Simulation summary

Calculations on a sheet of HfSe3 (space group P21/m) (3 layers) with mBEEF yield an electron affinity (EA) of 5.04 eV.
With GGA-PBEsol, we obtain for a neutral molybdenum antisite on the arsenic site (MoAs) (site 1 of 2) in Rb2Mo3As3 (space group P-6m2) (32-atom supercell, elemental reference states) a defect formation enthalpy ΔHf of 4.10 eV.
Calculations on Sn3PbSSeTe2 (space group I4mm) with rMS-RPBEl (remark: doubtful: it includes the strain energy of another functional's geometry) yield a ΔH_mix relative to Pb4SSeTe2 (P4mm) and Sn4SSeTe2 (P4mm) of 2.221 meV atom⁻¹.
With r2SCAN meta-GGA, we obtain for Mg substituting for Si in YSi2 (space group P6/mmm) (1 in 16) a substitution energy E_sub of 0.04 eV.
With HSE06 hybrid DFT, we obtain for a (010)-oriented CoCu2Al surface (space group C2/m) (d_slab = 4.0 Å) (remark: doubtful: it includes the strain energy of another functional's geometry) a surface energy of 1.65 J/m2.
Calculations on HfTiCu (space group I4mm) with HISS yield an average DOS within approximately ±0.2 eV of the Fermi level of 0.353 states/eV per atom and a mean Fermi speed of 4.552 10⁵ m/s.
Calculations on a (010)-oriented TiCo surface (space group Pnma) (d_slab = 12.2 Å) with GGA-PBEsol yield an average DOS within approximately ±0.2 eV of the Fermi level of 0.859 states/eV per atom.
Calculations on P substituting for O (3-fold site) in Zr3GeO8 (space group Fmm2) (1 in 16) with HSE12 yield a computed widest band gap in the vicinity of the Fermi level of 2.027 eV, a computed E_LUMO − E_HOMO of 2.027 eV, a net spin magnetisation per cell of 1 μ_B and a largest local magnetic moment (spin contribution) of 0.340 μ_B.
With GGA-PBEsol, we obtain for MgNbCo2 (space group P4/mmm) (remark: without LO-TO splitting) an ω_max(Γ) of 315 1/cm.
Calculations on a 2D slab of HfSnPtSe6 (space group R3) (2-layer stack) with SOGGA yield an ionisation energy of 5.66 eV.
Calculations on cobalt on the ruthenium site (CoRu) in RuRhNi2Al4 (space group P4/mmm) (sublattice concentration 1/4) with HSE06 hybrid DFT (remark: doubtful) yield a net spin magnetisation per cell of 5.715 μ_B.
Calculations on a thin film exposing the (10-10) face of RuCoCu (roughly 9 Å in thickness, outermost Cu sites occupied by Pt) with HSE06 hybrid DFT yield a computed Eg of 0.00 eV.
With r2SCAN meta-GGA, we obtain for In2GaBi3 (space group P2/m) an average volume per atom of 28.6 Å3/atom.
With GGA-PBEsol, we obtain for FePtMn3Ni3 (space group Pm) (remark: doubtful: the cells may differ in a second way, such as a distortion that only some of them made, so their differences needn't come from the stated change) an average DOS within approximately ±0.4 eV of the Fermi level of 1.213 states/eV per atom, a spin polarization around the Fermi energy of 14.30 % and a largest local magnetic moment (spin contribution) of 2.984 μ_B.
Calculations on a neutral O vacancy (site 2 of 2) in La2NiGaO6 (space group C2/m) (40-atom cell) with r2SCAN meta-GGA (remark: doubtful) yield a net spin magnetisation per cell of 4 μ_B.
With r²SCAN+D3(BJ)-ATM+SOC, we obtain for magnesium on the aluminum site (MgAl) (3-fold site) in BaSr4InAl5 (space group P-6m2) (sublattice concentration 1/20) a substitution energy E_sub of 0.55 eV.
Calculations on VCo2Ga3 (space group P4/mmm) with SOGGA yield an average DOS within approximately ±0.2 eV of the Fermi level of 0.635 states/eV per atom.
With r2SCAN meta-GGA, we obtain for a (110)-oriented La2AgP2O surface (space group C2/m) (d_slab = 4.0 Å) a surface energy of 0.83 J/m2.
Calculations on the (11-20) surface of Zr2Ti2C3N (space group R-3m) (4.7 Å film) with GGA-PBEsol yield an electron work function of 3.67 eV.
Calculations on bismuth on the copper site (BiCu) in 2H-CuAlO2 (sublattice concentration 1/8) with HSE06 hybrid DFT yield a computed widest band gap in the vicinity of the Fermi level of 1.319 eV and a computed E_LUMO − E_HOMO of 0.000 eV.
With r2SCAN meta-GGA, we obtain for a neutral gallium antisite on the iron site (GaFe) (site 2 of 2) in MnFe6Ga (space group P-6m2) (24-atom host supercell) an average DOS within approximately ±0.4 eV of the Fermi level of 0.645 states/eV per atom, a spin polarization around the Fermi energy of -48.71 %, a net spin magnetisation per cell of 57.34 μ_B and a largest local magnetic moment (spin contribution) of 3.832 μ_B.
Calculations on LaY2Ni2Au2 (space group P-1) with MACE-MPA-0 (machine-learned potential) yield an average volume per atom of 22.4 Å3/atom.
With RS-DDH, we obtain for a neutral O vacancy in AuOCl (space group R-3) (36-atom cell) a computed widest band gap in the vicinity of the Fermi level of 1.853 eV and a computed E_LUMO − E_HOMO of 1.853 eV.
With GW (G₀W₀@r²SCAN), we obtain for a neutral indium antisite on the gallium site (InGa) (site 4 of 4) in In2Ga2P3As (space group P1) (32-atom host supercell) a computed widest band gap in the vicinity of the Fermi level of 1.232 eV and a computed E_LUMO − E_HOMO of 1.232 eV.
Calculations on the (11-20) surface of SrMnTeO6 (space group P312) (10.2 Å film) with GGA-PBEsol yield a largest local magnetic moment (spin contribution) of 2.468 μ_B.
Calculations on a neutral sulfur vacancy defect (VS) (site 2 of 6) in CdZn5S6 (space group Cm) (24-atom host supercell) with HSE06 hybrid DFT yield a computed widest band gap in the vicinity of the Fermi level of 2.515 eV and a computed E_LUMO − E_HOMO of 2.515 eV.
With r²SCAN+D3(BJ), we obtain for antimony on the phosphorus site (SbP) in BeGePAs (space group Cc) (sublattice concentration 1/8) a computed widest band gap in the vicinity of the Fermi level of 0.798 eV and a computed E_LUMO − E_HOMO of 0.798 eV.
With r2SCAN meta-GGA, we obtain for a neutral gold antisite on the sulfur site (AuS) in CsAu3S2 (space group P-3m1) (36-atom supercell, elemental reference states) a defect formation enthalpy ΔHf of 2.57 eV.
With GGA-PBEsol, we obtain for V2MoB4 (space group Immm) an average DOS within approximately ±0.2 eV of the Fermi level of 0.397 states/eV per atom, a Hill-averaged shear modulus GH of 233.3 GPa, a Young's modulus (Voigt–Reuss–Hill average) of 558.4 GPa, a Poisson's ratio (Voigt–Reuss–Hill average) of 0.197, a vL (polycrystal) of 9.713 km s⁻¹ and a shear sound speed (polycrystalline) of 5.969 km s⁻¹.
Calculations on a neutral In vacancy (site 4 of 5) in In5GaP3As3 (space group Pm) (24-atom cell, from the pure elements) with r²SCAN+SOC (remark: doubtful) yield a defect formation enthalpy ΔHf of 4.31 eV.
With HISS, we obtain for Co3Ga2SnGe (space group C2/c) an average DOS within approximately ±0.4 eV of the Fermi level of 0.186 states/eV per atom, a spin polarization around the Fermi energy of -5.22 % and a largest local magnetic moment (spin contribution) of 1.210 μ_B.
Calculations on Sb substituting for Sn in CaLaAuSn (space group F-43m) (1 in 8) with r²SCAN+rVV10 (remark: doubtful) yield a net spin magnetisation per cell of 1 μ_B.